Compound  Case  Method  Remark  Result
O vacancy close to the Si(110)/SiO₂ interface  z = 0.2 Å into a-SiO₂ (z = 0 at interface 1), bonding neighbors: 2 Si  DFT-r2SCAN  one site in one model; one charge is only metastable; not converged with the cell's size; the same calculation in HSE06 missed its lab check  (+2/+1) charge transition level above the Si VBM -0.16 eV; (+2/0) charge transition level above the Si VBM -0.95 eV
amorphous Al2O3 with 7.2 OH per nm²  reaction O-H* + MoO2Cl2 → O-MoO2Cl* + HCl at a full inhibitor layer of butyl(dimethylamino)dimethylsilane (bound by SiMe2(nBu)(NMe2) + H* → SiC6H15* + C2H7N; 2.7 per nm²), less one molecule per cell,, 1.11 nm² cell, gas at 10 Pa  transition-state theory on ωB97M-V//r²SCAN+rVV10  not checked against measurements; one patch of a glass that a learned potential made; the reference layer relaxed to a lower form; the slab has a lower form; with estimated vibrations  Arrhenius E_a of the reaction from the adsorbed state at 400 °C 0.91 eV; log10[k(400 °C)/s⁻¹] for the adsorbed precursor state reacting 6.4; base-10 logarithm of the reverse rate coefficient in s⁻¹ at 400 °C 9.1; log10 of the reactive sticking probability at 400 °C -4.0